First-principles data

Within CCSD(T)//ωB97X-D3(BJ), the gas-phase DI channel e⁻ + IrHF → 2e⁻ + IrF⁺ + H (remark: not checked against measurements; a ground state's spin is unsure) is found to have a thermochemical threshold energy at 0 K of 12.31 eV.

Within B3LYP-D4/C-PCM with no outer waters, [Ge(C₂H₃O₂)(OH)₅]²⁻ dissolved in water (octahedral, singlet, ligand bound by 1 carboxyl O; ligand, in any protonation state: acetate) is found to have a highest harmonic wavenumber of 3818 cm-1.

Within r²SCAN, an O atom (bonded to 3 Ga and 1 Zn at 1.91 to 2.34 Å) in amorphous phase of In-Ga-Zn-O with 1:3:6 cation stoichiometry (defect-free, quenched sample 1) (remark: such values missed their lab check; a learned potential made the glass) is found to have a quadrupole coupling C_Q of ¹⁷O of -2.45 MHz and a field-gradient asymmetry η of 0.53.

Within r²SCAN, a Ga atom (bonded to 5 O; 3.60 Å from the defect) at an O vacancy holding one H (charge -1; as H on metal; the missing O was bonded to 2 In and 2 Zn; nearest metals Zn at 1.6 Å, Zn at 2.2 Å, In at 2.3 Å, In at 2.6 Å and Zn at 3.1 Å) in InGaZnO₄ with an amorphous structure (remark: not checked against measurements; a learned potential made the glass; it may ionize in a larger cell; metals trap two of the electrons, and in HSE06 such forms are almost never as stable as charge +1; includes a lasting rearrangement of the glass; without the cell's charged background, about 0.2 eV higher per unit of positive charge; with the core hole its sign may differ) is found to have an initial-state Ga 1s binding-energy shift (relative to its element's mean in the defect-free film) of -0.21 eV and an initial-state Ga 1s binding-energy shift (relative to the same atom without the defect) of -0.12 eV.

Within PBEsol (partly with r2SCAN force constants) + T-matrix and Boltzmann transport, As on O's site in beta-Ga2O3 [C2/m] (threefold (two tetrahedral Ga neighbors) O site, charge -1, As relaxed off the site, no free-carrier scattering, 1e20 defects/cm³, axes b < c < a) (remark: the same calculation in r2SCAN missed its lab check on dopants that give free carriers; the defect's scattering is probably a little low) is found to have a lattice thermal conductivity at 300 K (along a) of 10.1 W/(m K), a lattice thermal conductivity at 300 K (along b) of 15.3 W/(m K) and a lattice thermal conductivity at 300 K (perpendicular to a and b) of 12.8 W/(m K).

The etch step (*O)2SiF2 + HF(g) → (*O)SiF3 + *OH (HF breaking the Si-O back bond) on F-covered SiO₂(0001) (α-quartz, 9.7 F/nm²) (1.44 nm² cell) was studied in RPBE//r2SCAN+rVV10 (remark: r2SCAN+rVV10 missed its lab check on barriers), where its activation barrier (from the adsorbed state) equals 1.26 eV, its transition-state energy (relative to the separated reactants) equals 1.26 eV and its reverse barrier equals 0.99 eV.

gaseous triazole (name: 1,2,4-triazole) was studied in r2SCAN-D4//ωB97X-D3(BJ), where its adiabatic ionization energy equals 9.78 eV.

Within r²SCAN, asymmetric Σ17 GB (1 5̄ 5)∥(7̄ 1̄ 1) in bcc Mo, θ = 61.9°, with O on an interstitial site (site ranked 38 of 60 from the most stable by a learned potential, 0.71 solute atoms per nm²) (remark: may depend on the cell's size) is found to have a shortest O-Mo distance of 2.00 Å, a Bader charge of the O solute of -1.29 e and a Voronoi volume of the O solute of 9.9 Å³.

Within rev-vdW-DF2, the reaction Mo(C6H6)* → Mo(cyclo[CCHCHCHCHCH])* + H* on Si-terminated hexagonal MoSi2(10-11) (remark: this method missed its lab check) is found to have an activation barrier from the adsorbed reactant of 2.02 eV.

Ba-doped SrTiO₃ perovskite (6 Ba replacing Sr per 8 f.u.) (one quasi-random cell, stress-free, space group Cm, pseudocubic axes a ≤ b ≤ c) was studied in r2SCAN+rVV10 (remark: not checked against measurements; the cell is polar, so this may be a frozen ferroelectric's response; omits the quantum motion that keeps real SrTiO3 non-polar; includes local shifts around the defects), where its ionic polarization from formal charges equals 21.1 μC/cm².

Within ωB97X-D3(BJ), gaseous ZrCp(NH2) (name: amido(cyclopentadienyl)zirconium) is found to have a Hirshfeld charge on the Zr atom of 0.36 e, a Hirshfeld charge on the cyclopentadienyl ligand of -0.12 e, a Hirshfeld charge on the amido ligand of -0.24 e, a Hirshfeld spin population on the Zr atom of 1.72, a Hirshfeld spin population on the cyclopentadienyl ligand of 0.24 and a Hirshfeld spin population on the amido ligand of 0.04.

the Ti-terminated rock-salt TiN(111) / hcp Ru(0001) junction (listed from the bottom up, matched at 7:9 surface cells, strained by up to 1.2%, each crystal's close-packed rows turned from the last one's by 19°) was studied in r²SCAN (remark: an idealized interface), where its net Bader charge per area of the lower TiN equals 7.3 e/nm² and its net Bader charge per area of the upper Ru equals -7.3 e/nm².

Arsenic incorporated on the silicon sublattice in β-Si₃N₄ (net spin 1 μB at charge 0 and 0 μB at charge -1, in a metastable form at charge 0) was studied in HISS (remark: it has rearranged away from the named sites; one charge is never the lowest (negative U); such barriers missed their lab check, and real ones can be far lower), where its Marcus capture barrier (hole capture at charge -1) equals 0.39 eV.

Within HSE06 on r2SCAN+rVV10 geometries, a free-standing (001) film of 2 cation layers cut from monoclinic (P21/c) Hf0.5Zr0.5O2 (Hf and Zr in alternate planes, in-plane lattice relaxed, with areas as cut, bare) (remark: not checked against measurements) is found to have an energy of the crystal that it was cut from relative to the bulk monoclinic (P21/c) phase of 0.1 meV per cation.

the gas-phase oxidative addition MoCl4 + CH3OH → MoH(CH3O)Cl4 was studied in transition-state theory with Eckart tunneling on CCSD(T)//ωB97X-D3(BJ) (remark: the same calculation in ωB97M-V missed its lab check on rates; needs a change of spin, so may be far slower; may be far slower at low pressure; a path in another spin may be far faster; its basis overbinds saddles with such heavy atoms, so the barrier is probably too low), where its log10 of the rate constant in cm³ molecule⁻¹ s⁻¹ (100 °C, singlet path, high-pressure limit) equals -39.8, its log10 of the rate constant in cm³ molecule⁻¹ s⁻¹ (200 °C, singlet path, high-pressure limit) equals -34.5, its log10 of the rate constant in cm³ molecule⁻¹ s⁻¹ (300 °C, singlet path, high-pressure limit) equals -30.9 and its log10 of the rate constant in cm³ molecule⁻¹ s⁻¹ (400 °C, singlet path, high-pressure limit) equals -28.4.

amorphous indium zinc oxide (1:2 In:Zn) with one O replaced by N (at an O site originally bonded to Zn at 1.96 Å, Zn at 2.03 Å, In at 2.06 Å, In at 2.46 Å) was studied in r²SCAN (remark: a learned potential made the glass; not checked against measurements, and a related check on crystals missed; one site in one model), where its transition level above valence band (+1/-1) equals 0.39 eV.